Calculated properties

We ran r²SCAN+rVV10 on SnPd2Li4 in R-3m and found that its bulk modulus K is 57 GPa.

When Nb6Li5O18 in P1 is calculated with r²SCAN, the bulk modulus K is 106 GPa.